Simulation summary

compound; space group; system; functional; Seebeck coefficient at 900 K and a carrier concentration of 1e+18 cm⁻³ [μV K⁻¹]; Seebeck coefficient at 900 K and a carrier concentration of 1e+19 cm⁻³ [μV K⁻¹]; Seebeck coefficient at 900 K and a carrier concentration of 1e+20 cm⁻³ [μV K⁻¹]; Seebeck coefficient at 900 K and a carrier concentration of 1e+21 cm⁻³ [μV K⁻¹]
Sr2WO5; C2/c; holes; r2SCAN + SOC; 757; 559; 362; 175
ordered CuIn0.5Al0.5Se2; I-42m; hole transport; HSE06 + SOC; 708; 515; 322; 157